Computed values

| crystal | system | method | remark | ¹¹⁵In NMR quadrupolar coupling parameter C_Q [MHz] |
|---|---|---|---|---|
| amorphous InGaZnO4 of low density (5.53 g/cm³) | In atom (bonded to 5 O; 3.63 Å from the defect) at interstitial H (charge +1; as a hydroxyl; nearest metals Zn at 2.5 Å, Ga at 2.5 Å, Zn at 2.5 Å, Ga at 2.7 Å and Zn at 3.0 Å) | LAK on r²SCAN geometries | such values missed their lab check, which had only other elements; a learned potential made the glass | 515 |